compound & space group & case & theory & remark & result \\
\hline
amorphous SiO2 with 4.1 OH per 100 Å² of surface & - & HfCl4 adsorbed on a full inhibitor layer of acetic acid (bound by AcOH + OH* → C2H3O2* + H2O; 3.4 per nm²), 1.45 nm² cell, gas at 10 Pa & transition-state theory on rev-vdW-DF2//r2SCAN+rVV10 & not checked against measurements; one patch of a glass that a learned potential made; the slab has a lower form; with estimated vibrations & log10 of the equilibrium site occupancy (fraction of sites) by the intact molecule at 250 °C, neglecting reactions -2.9 \\
Si dangling bond back-bonded to two N and one O near the Si4O5N2/Si(001) interface & - & 4.1 Å into the amorphous Si4O5N2 from interface 1, total charge 0, reaction: Si-H → bare Si + H on a nearby anion & RPBE & one path at one site in one model; an end point may not be fully relaxed; the path dips below its start; not checked against measurements & energy of reaction (final minus initial state) 0.27 eV \\
freestanding (011)-oriented HfO2 thin film 8 cation layers thick, cut from the ferroelectric orthorhombic Pca2_1 phase & - & polar axis c, at -1.5% biaxial strain, with 1 × (OH⁻ added on the positive face and H⁺ added on the negative face) per 36 Å² cell & r2SCAN+rVV10 & not checked against measurements & mean M–(μ_2-O) bond distance on the face with positive bound charge 1.97 Å; mean Bader charge of 2-coordinate oxygen at the positively polarised face -1.25 e; mean M–(μ_3-O) bond distance on the face with positive bound charge 2.08 Å; mean Bader charge of 3-coordinate oxygen at the positively polarised face -1.29 e; mean M–(μ_1-OH) distance on the P+ side 1.95 Å; mean net charge from Bader analysis of OH with 1 cation neighbour on the polarisation's positive face -0.64 e \\
intermediate in the aqueous cleavage of the Si-O bond of SiH2(OSiH3)-OSiH3 (a cluster model of hydrogen silsesquioxane) by HF2⁻ & - & 3 further explicit waters, etchant at 1 mol/L, associative path; at this point: adduct & B3LYP-D4/C-PCM & - & length of the Si–O bond to the leaving group 1.786 Å; interatomic distance between Si and F in the new bond 1.808 Å; ∠(new ligand–central atom–leaving group) 178 ° \\
solid Ir(cod)(C5H6B) (C5H6B has SMILES B1C=CC=C[CH-]1) & - & molecular crystal, space group P21/c, 4 formula units per primitive cell, hypothetical packing copied from the Rh analogue, an ordered model of a disordered crystal & rev-vdW-DF2 & - & average iridium–boron bond length 2.371 Å; average iridium–carbon bond length 2.232 Å; shortest nonbonded H...H distance between molecules 2.01 Å; shortest intermolecular C···H distance 2.76 Å; shortest intermolecular B···H distance 3.03 Å \\
gaseous IrF2Cl2 & - & name: dichlorodifluoroiridium & ωB97M-V without VV10//ωB97X-D3(BJ) & not checked against measurements & static electronic polarizability (αxx + αyy + αzz)/3 11.8 Å^3 \\
Cl interstitial in an amorphous In-Zn mixed oxide (In:Zn = 1:1 by moles of metal) & - & at a site where it rests at charge -1 as a chloride ion, with Cl bonded to Zn at 2.33 Å, Zn at 2.48 Å, Zn at 2.48 Å, In at 2.90 Å, Fermi level at the conduction band minimum, against ½Cl2 & DFT-r2SCAN & a learned potential made the glass; not checked against measurements; one site in one model; includes a lasting rearrangement of the glass & formation energy in charge state -1 -0.11 eV \\
polar o-phase of ZrO2 (Pca2_1) with Si substituting 3.12% of the cations and 1.56% of the O sites left vacant without charge compensation & - & stress-free, one quasi-random Zr31SiO63 cell & r2SCAN+rVV10 & - & cell volume normalized per cation site 33.59 Å^3; average anion off-centring along the polar direction, relative to the fluorite sites 0.275 Å \\
beta-Si3N4 & P63/m & C on Si's site next to P on Si's site, charge -1, atom: P with 4 N at 1.54 to 1.69 Å, part of the defect & r2SCAN ΔSCF & such values missed their lab check, which had only other elements & P 2p core-level binding energy shift relative to substitutional P on the Si site in charge state +1 -1.92 eV; initial-state term of ΔEB(P 2p) (reference: P on the Si site, defect charge +1) -1.97 eV; final-state relaxation contribution to the P 2p BE shift (reference: P on the Si sublattice at charge +1) 0.05 eV \\
gaseous NHBr2 & - & name: dibromoamine & CCSD(T)//ωB97X-D3(BJ) & not checked against measurements & adiabatic ionization energy 9.26 eV; vertical electron affinity 0.58 eV; EA (adiabatic, anion made up of loosely associated fragments) 2.26 eV; anion VDE (anion is a weakly bound complex of fragments) 3.95 eV \\
neutral Ni atom interacting with a neutral Zn atom in vacuum & - & lowest electronic state found & scalar-relativistic r2SCAN & - & highest occupied molecular orbital (HOMO) energy at r = 0.6 Å -6.74 eV; highest occupied molecular orbital (HOMO) energy at r = 0.7 Å -6.21 eV; highest occupied molecular orbital (HOMO) energy at r = 0.8 Å -5.47 eV; highest occupied molecular orbital (HOMO) energy at r = 0.9 Å -5.07 eV; highest occupied molecular orbital (HOMO) energy at r = 1 Å -4.76 eV; highest occupied molecular orbital (HOMO) energy at r = 1.1 Å -4.03 eV \\
zinc-blende GaAs & F-43m & P on Ga's site, neutral, 1e20 defects/cm³ & PBEsol (partly with r2SCAN force constants) + T-matrix and Boltzmann transport & the same calculation in r2SCAN missed its lab check; from a small supercell, whose images affect the defect strongly; the force constants are rough & phonon thermal conductivity kph at room temperature for a Casimir length of 20 nm 4.56 W m-1 K-1; phonon thermal conductivity kph at room temperature for a Casimir length of 100 nm 7.72 W m-1 K-1; phonon thermal conductivity kph at room temperature for a Casimir length of 1000 nm 11.0 W m-1 K-1 \\
uncovered Mo(110) surface & - & reaction MoF6 → MoF5* + F* (dissociative adsorption), 1.12 nm² cell & RPBE//r2SCAN+rVV10 & not checked against measurements; a structure isn't fully relaxed; other bonds change too & overall reaction energy, from the separated reactants to the product -3.31 eV \\
the reaction CH2N* → HCN* + H* on Al/Co-terminated CoAl(110) & - & - & harmonic transition-state theory on optB88-vdW//rev-vdW-DF2 & the same calculation in rev-vdW-DF2 missed its lab check on barriers & log10 k_fwd (s⁻¹) at 200 °C 4.4; log10 k_fwd (s⁻¹) at 300 °C 6.0; log10 k_fwd (s⁻¹) at 400 °C 7.1; log10 of the reverse reaction rate per site in s⁻¹ at unit coverages and 300 °C 2.2 \\
antipolar orthorhombic (Pbca) Hf0.5Zr0.5O2 doped with 6.25 cat.% Ti & - & clamped to the polar phase's (001) plane at +1% biaxial strain, in its own lowest orientation, one quasi-random Hf15Zr15Ti2O64 cell & DFT-r2SCAN & not checked against measurements & shortest pseudocubic lattice parameter 4.965 Å; second-longest pseudocubic lattice parameter 5.081 Å; longest edge of the pseudocubic cell 5.318 Å \\
amorphous Ta2O5 with 4.7 OH per 100 Å² of surface & - & tricarbonyl(trimethylenemethane)ruthenium adsorbed on a full inhibitor layer of ethanol (bound by EtOH + OH* → C2H5O* + H2O; 4.7 per nm²), less one molecule per cell,, 1.27 nm² cell & transition-state theory on r2SCAN+rVV10 & not checked against measurements; one patch of a glass that a learned potential made; the slab has a lower form; with estimated vibrations & kB T² d ln k_des/dT for molecular desorption at 250 °C 0.54 eV; log10(ν_des / s⁻¹) for desorption of the intact molecule at 250 °C 17.6; log10(k_des/s⁻¹) for molecular desorption at 150 °C 11.1; log10(k_des/s⁻¹) for molecular desorption at 250 °C 12.4 \\
gas-phase dissociative electron attachment e⁻ + Te(iPr)F → TeF⁻ + iPr & - & - & ωB97M-V//ωB97X-D3(BJ) & not checked against measurements & Eth (thermochemical, 0 K) 0.01 eV \\
wurtzite-structure GaN with 16.7% of its cation sites occupied by B & - & (0001) film at -2% biaxial strain, one quasi-random Ga40B8N48 cell & r2SCAN+rVV10 & this method missed its lab check & ion-clamped dielectric constant perpendicular to c 5.22; ε∞ parallel to c 5.65 \\
one F atom + pristine 1L-WS2 (1H phase, no substrate) & - & - & rev-vdW-DF2 on r2SCAN+rVV10 geometries & r2SCAN+rVV10 missed the one such barrier measured; the atom probably desorbs more easily than it passes; partly strain, at r2SCAN+rVV10's lattice constant & Ea for sheet penetration from the landing site 3.43 eV \\
cyclo[C(CCH2)CHCHCHCH] on Ni-terminated δ-Ni2Si(100) (axes b < a < c) & - & - & RPBE//rev-vdW-DF2 & the same calculation in rev-vdW-DF2 missed its lab check & E_ads (negative if bound) -1.36 eV; ΔEf [CH4(g)/H2(g) reference] 9.48 eV \\
gallium nitride & - & W_{i} migration, path: the lowest for long-range travel within one plane, charge +3 & DFT-r2SCAN & not checked against measurements & Em 1.26 eV; migration volume (positive if pressure raises the barrier) 1.8 Å^3 \\
bare cubic TaN(100), distorted & - & surface Ta atom (bonded to 5 N, and to S of the adsorbate; 0.6 Å below the adsorbate-free surface's top heavy atom) beside reacted SF6 (split into F2S (on Ta) and 4 × F (on Ta)), coverage 0.65 per nm² & r2SCAN on r2SCAN+rVV10 geometries & the thin slab distorts; the surface is metastable, as it has a lower form; other products may be lower & Bader effective charge of tantalum in the ground state 1.77 e; Ta Bader charge (core-hole state, incl. hole charge) 1.28 e \\
cubic iron & Im-3m, #229 & 1/2⟨111⟩ screw dislocation with an C interstitial, Burgers vector 1/2⟨111⟩, line along ⟨111⟩, one defect per 7.4 Å of line & r2SCAN on RPBE geometries & this method missed its lab check; relaxed with another moment than this method's; functionals differ widely in iron & dislocation binding energy Eb (Eb > 0 means attraction) 0.30 eV \\
clean (110) face of TiO2 in the rutile structure & - & surface O atom (bonded to 2 Ti; level with the surface's top heavy atom; one of 6 alike) & PBEsol ΔSCF on r2SCAN+rVV10 geometries & - & O 1s core-electron binding energy (CEBE) relative to vacuum after calibration to a single measured line 535.47 eV; O 1s chemical shift referenced to the substrate's own O 1s line -0.65 eV \\
reaction Ru(tmm)(CO)3(g) + 4 HCOOH(g) → Ru(s) + 11 CO(g) + 7 H2(g) & - & tmm: trimethylenemethane & ωB97M-V with measured sublimation enthalpies & this method missed its lab check & reaction enthalpy at 298 K 7.03 eV \\
Ti2AlC MAX phase & - & - & LAK & not checked against measurements & total Fermi surface area, summed over both spins 18.7 Å⁻²; mean Fermi velocity vF 5.55 ×10⁵ m/s; DOS at EF 0.296 states/(eV atom) \\
amorphous phase of In-Ga-Zn-O with 2:3:1 cation stoichiometry & - & O atom (neighbours Ga at 1.80 Å (which has 4 O), Ga at 1.98 Å (5 O), In at 2.16 Å (4 O); 3.56 Å from the defect) at an O vacancy (charge +1; the missing O was bonded to 1 In, 1 Ga and 1 Zn; nearest metals Ga at 1.7 Å, Zn at 2.0 Å, In at 2.1 Å, In at 3.2 Å and Zn at 3.5 Å) & DFT-r2SCAN & not checked against measurements; a learned potential made the glass; this form is never the stable one in HSE06 & isotropic hyperfine interaction constant of the ¹⁷O nucleus -31.2 MHz; principal value of A(¹⁷O) with the smallest magnitude -21.8 MHz; principal value of A(¹⁷O) with the second-largest magnitude -21.9 MHz; largest-magnitude principal value of the ¹⁷O hyperfine tensor -50.0 MHz \\
cubic trimolybdenum silicide & Pm-3n, #223 & substitutional Ti on the Si site & PBEsol + defect scattering theory & not checked against measurements & specific residual resistivity (dilute limit) 9.51 μΩ cm per at.% \\
bare Cu(111) & - & Se atom (bonded to 2 H, and to Cu of the surface) of intact adsorbed H2Se, coverage 1.14 per nm² & RPBE ΔSCF on r2SCAN+rVV10 geometries & its lab check passed, but had no case like this; its calibration, in a metal, may not carry over & Fermi-referenced Se 3d5/2 XPS binding energy calibrated to a single measured peak 56.07 eV \\
gas-phase electron-impact dissociative ionization e + SiH(NH2)3 → SiH(NH2)2⁺ + NH2 + 2e & - & - & PBE0-D3(BJ)//ωB97X-D3(BJ) & not checked against measurements & Eth (thermochemical, 0 K) 10.46 eV \\
H-terminated Si(100)-(2×1), one H per dimer atom, after substituting F for 1.7 H per nm² & - & reaction H(surface) + HF(g) → F(surface) + H2(g), 1.18 nm² cell & HSE06//r2SCAN+rVV10 & r2SCAN+rVV10 missed its lab check on metals & avg. reaction energy, zero to current coverage -0.83 eV; mean energy change of the reaction on going from 0.8 nm⁻² to this coverage -0.83 eV \\
gaseous NHSiMe3 & - & name: trimethylsilylaminyl radical & ωB97X-D3(BJ) & - & d(C-H) 1.101 Å; shortest Si–C bond 1.864 Å; longest Si–C bond length 1.874 Å; distance between Si and N 1.768 Å; d(N-H) 1.024 Å \\